| Compound | Space group | Theory | Remark | Result |
|---|---|---|---|---|
| La2Th | I4/mmm, tetragonal | DFT (r2SCAN) | - | unscreened plasma energy of free electrons 4.62 eV; least unscreened plasma energy over polarisations 4.25 eV; lowest plasmon 10.68 eV; plasmonic quality −ε1/ε2 at 633 nm 0.73; sunlight absorbed by an opaque piece 26 %; daylight through a 10 nm film 15 % |
| HgCrNpO6 | C2/c, monoclinic | DFT (r2SCAN) | - | electron density of states mass 1.8 m_e; effective density of conduction states at 300 K 6e+19 per cm³; distance to the next conduction band of its spin 0.00 eV; distance to the conduction bottom of the other spin 1.26 eV; hole mass 2.1 m_e; hole density of states mass 1.5 m_e |
| Sc3Au2Al | P4/mmm, tetragonal | DFT (r2SCAN) | metallic, and in good metals electrons carry most of the heat | bulk over shear modulus 2.57; longitudinal sound speed 4.41 km/s; transverse sound speed 2.23 km/s; mean sound speed 2.50 km/s; Debye temperature 277 K; minimum lattice thermal conductivity 0.68 W/(m K) |
| Y5Au4Al | P4/mmm | DFT (r2SCAN) | - | resistivity times mean free path along worst axis 22.4 ×10⁻¹⁶ Ω m² |
| CaAg2Zn9 | R-3m, rhombohedral | DFT (r2SCAN) | - | states at the Fermi level per eV per atom of its element (Ca 3d) 0.42; states at the Fermi level per eV per atom of its element (Ag 4d) 0.039; states at the Fermi level per eV per atom of its element (Zn 3d) 0.005 |
| TaNiTe5 | Cmcm | r²SCAN+rVV10 | - | mean Bader basin volume (Ni) 12.4 Å³; mean Bader basin volume (Ta) 14.7 Å³; mean Bader basin volume (Te) 31.9 Å³ |
| C6H5N3OS | P21, monoclinic | hybrid DFT (HSE06) | - | calculated band gap 3.50 eV |
| Pd9Bi2Sb | P4/mmm | DFT (r2SCAN) | - | colour CIELAB (L*) 84; colour CIELAB (a*) 0.00; colour CIELAB (b*) 2; colour CIELAB (C*) 2 |